With LAK on r2SCAN geometries, we obtain for MgZnO2 (Pmc2₁) containing 6.6×10²⁰ cm⁻³ Ge dopants on Mg sites (Ge occupancy of 3.12% of the Mg sites) (chemically ordered alloy, periodic neutral impurities, r2SCAN lattice of the undoped host, spin-orbit coupling neglected) (remark: not checked against measurements) a calculated average energy of the next-to-lowest dopant band within the band gap, referenced to the valence-band maximum of 1.53 eV, a calculated minimum energy of the second-lowest defect band within the gap, measured from the valence-band edge of 1.46 eV, a calculated highest energy of the second in-gap impurity band from the bottom above the top of the valence band of 1.55 eV, a filling of the second-lowest dopant-induced band in the gap of 100 %, a percentage of the second-lowest gap impurity band residing on the Ge atom of 29 % and a fraction on the neighbours of Ge of the second-lowest impurity band in the gap of 53 %.

With HSE06, we obtain for Al-site Mn (Mn_Al) in wurtzite AlN (P63mc) (charge +1, spin 3/2, about Cs symmetry, nucleus: Al with 4 N at 1.87 to 1.94 Å, 3.11 Å from the atom with the most spin, mean of 2 alike) (remark: the isotropic part lacks core polarization) an aluminum-27 A-tensor principal value closest to zero of 5.38 MHz, an intermediate-magnitude principal value of the ²⁷Al hyperfine tensor of 5.66 MHz and a largest-magnitude principal value of the ²⁷Al hyperfine tensor of 8.26 MHz.